hydroxylated (101) surface of α-cristobalite SiO2 with 4.9 single silanol groups nm⁻², etch step (*O)3Si(OH) + HF(g) + HF(g) → (*O)3SiF + HF(g) + H2O(g) (HF replacing OH, with a second HF as the proton's relay), cell area 1.63 nm² by transition-state theory on rev-vdW-DF2//r2SCAN+rVV10 (remark: r2SCAN+rVV10 missed its lab check on barriers; the products lie above the transition state) => log10 of the rate constant of crossing the barrier in s⁻¹ (from the adsorbed state, 25 °C) -0.9, log10 of the rate constant of crossing the barrier in s⁻¹ (from the adsorbed state, 250 °C) 4.4, log10 of the rate constant of crossing the barrier in s⁻¹ (from the adsorbed state, 600 °C) 7.1